Simulation summary

## VW4Si10 (space group Fmmm, No. 69)
r²SCAN results
heat of formation: -0.33 eV/atom